Calculated properties

Mg_6 cluster on the clean MgO(100) surface, lowest-energy 3D or upright configuration
functional: r2SCAN+rVV10
d<sub>min</sub>(Mg-Mg) in the cluster: 2.92 Å
nearest-neighbour distance to surface O: 2.11 Å
net spin magnetization of the cluster by Hirshfeld partitioning: 1.1 Bohr magnetons
E<sub>adh</sub> (vs. isolated cluster at its as-adsorbed geometry, positive if bound): 2.79 eV

a 5-atom Mg cluster on Ir(111), lowest flat-lying form
functional: r2SCAN+rVV10
d<sub>min</sub>(Mg-Mg) in the cluster: 3.00 Å
nearest-neighbour distance to surface Ir: 2.54 Å
sum of the Bader charges of the cluster atoms: 6.05 e
net spin magnetization of the cluster by Hirshfeld partitioning: 0.0 Bohr magnetons
E<sub>adh</sub> (vs. isolated cluster at its as-adsorbed geometry, positive if bound): 12.92 eV